Simulation summary

(2×1)-reconstructed Si(100) surface with each dimer atom capped by one F, C atom (in C5H2F6O2; bonded to H and 2 C) of reacted hexafluoroacetylacetone (enol) (inserted into a surface Si-Si bond), surface coverage 0.85 nm⁻² by HSE06 ΔSCF on r2SCAN+rVV10 geometries (remark: its lab check passed, but had no case like this; other products may be lower) => C 1s BE (vs. E_vac of the adsorbate-free surface, one-point calibration to experiment) 290.46 eV
amorphous Al₂O₃ with a surface OH density of 7.2 nm⁻², C atom (bonded to N and 3 C; C-N 1.44 Å, C-C 1.53 to 1.54 Å) of intact adsorbed Mo(NtBu)2(NMe2)2, surface coverage 0.45 nm⁻² by HSE06 ΔSCF on r2SCAN+rVV10 geometries (remark: its lab check passed, but had no case like this; one small patch, and a learned potential made the glass; the surface is metastable, as it has a lower form; at best metastable, as a reacted form is lower; a bond of the surface opens) => C 1s BE (vs. E_vac of the adsorbate-free surface, one-point calibration to experiment) 291.88 eV
clean m-HfO₂(001), C atom (bonded to 3 H and Si; one of 5 alike) of intact adsorbed SiMe3(NHSiMe3), surface coverage 0.95 nm⁻² by HSE06 ΔSCF on r2SCAN+rVV10 geometries (remark: its lab check passed, but had no case like this; the surface is metastable, as it has a lower form; at best metastable, as a reacted form is lower; a bond of the surface opens) => C 1s BE (vs. E_vac of the adsorbate-free surface, one-point calibration to experiment) 289.61 eV
hydroxylated (001) face of anatase-phase TiO₂ bearing 4.7 terminal OH groups per square nanometer, C atom (in C4H13N2Si; bonded to 3 H and N; 4.1 Å above the adsorbate-free surface's top heavy atom; one of 3 alike) of the adsorbed product of the step O-H* + SiH(NMe2)3 → O-SiH(NMe2)2* + HNMe2, surface coverage 0.78 nm⁻² by PBEsol ΔSCF on r2SCAN+rVV10 geometries (remark: its lab check passed, but had no case like this; the real surface's full reconstruction is left out; the product may have lower forms) => C 1s BE (vs. E_vac of the adsorbate-free surface, one-point calibration to experiment) 291.40 eV